La2Rh3CuGe4 (space group P-4m2, #115) by r²SCAN → reflectance at a wavelength of 450 nm 42 %, reflectance at a wavelength of 550 nm 45 %, reflectance at a wavelength of 633 nm 52 %, reflectance at a wavelength of 650 nm 54 %
Y4N3 (space group I4/mmm, #139) by r²SCAN → color coordinate L* 53, colour parameter a* 11, colour coordinate b* -10, C* value in CIELAB color space 15
ThPd2Ge2 (space group I4/mmm, #139) by r²SCAN → volume-normalised absorption cross-section of a small spherical particle in water over 400–700 nm 19 μm²/μm³, volume-normalised absorption cross-section of a small spherical particle in water over 700–1350 nm 7.3 μm²/μm³
YbSi2O2N2 (space group P1, #1) by r²SCAN → average electron effective mass 0.61 m₀
K2CdPH (space group P2_1/m, #11) by r²SCAN → occupation n_3p per K atom 6.0, K 3p-band center vs. VBM (occupied states) -14.66 eV, occupation n_4d per Cd atom 10, Cd 4d-band center vs. VBM (occupied states) -8.33 eV, occupation n_3p per P atom 4.8, P 3p-band center vs. VBM (occupied states) -1.21 eV
C7H6ClNO (space group P2_1/c, #14) by r2SCAN+rVV10 shifted to the HSE06 gap → refractive index extrapolated to infinite wavelength 1.86, high-frequency dielectric constant 3.44, n(589 nm) 1.93, static electronic birefringence 0.487, birefringence Δn at 589 nm 0.590, ν_d 14
Ca3Co(CN)3 (space group P6_3/m, #176) by r²SCAN → effective hole mass parallel to the ab plane 4.0 m₀, hole effective mass along the c axis 4.1 m₀
Ba3Au4In2Ga2 (space group P-3m1, #164) by r²SCAN → Au–Ga nearest-neighbor distance 2.70 Å, Au–In nearest-neighbor distance 2.78 Å, Ba–Au nearest-neighbor distance 3.40 Å
BaPt5Ge2 (space group Immm) by r²SCAN → Bader volume averaged over Ba sites 22.5 Å³, Bader volume averaged over Pt sites 19.8 Å³, Bader volume averaged over Ge sites 12.8 Å³
AlSnP14 (space group Pnma, #62), 119Sn Mössbauer resonance by r²SCAN → Sn isomer shift relative to CaSnO3 or SnO2 3.38 mm/s, Mössbauer quadrupole splitting of tin 1.46 mm/s, tin electric field gradient (V_zz) -17.4 ×10²¹ V/m², η of the EFG at Sn 0.25
ZrCuAs2 (space group P4/nmm, #129) by r²SCAN → unscreened free-carrier plasma energy ħω_p 4.44 eV, minimum unscreened ħω_p over polarizations 2.48 eV, energy of the lowest plasmon mode 18.41 eV, solar energy absorption of an opaque layer 44 %, luminous transmittance of a 10 nm thick film 22 %, width of the photon-energy range with hyperbolic dispersion 0.00 eV
YAu4Al3 (space group P4/mmm) by r²SCAN → reflectance at a wavelength of 450 nm 59 %, reflectance at a wavelength of 550 nm 66 %, reflectance at a wavelength of 633 nm 72 %, reflectance at a wavelength of 650 nm 72 %
PrCo2Ga (space group P2/m) by r²SCAN → local magnetic moment on Pr excluding 4f moments -0.13 μB
potassium silver carbonate (space group Ibca, #73) by r²SCAN → Bader volume averaged over K sites 18.9 Å³, Bader volume averaged over Ag sites 19.3 Å³, Bader volume averaged over C sites 3.0 Å³, Bader volume averaged over O sites 14.9 Å³
C12H14O2 (space group P-1, #2) by r2SCAN+rVV10 → bulk elastic modulus 13 GPa
barium gallate (space group Ama2, #40) by r²SCAN → occupation n_5p per Ba atom 5.9, Ba 5p-band center vs. VBM (occupied states) -10.18 eV, occupation n_4s per Ga atom 0.5, Ga 4s-band center vs. VBM (occupied states) -5.05 eV, occupation n_4p per Ga atom 0.8, Ga 4p-band center vs. VBM (occupied states) -2.87 eV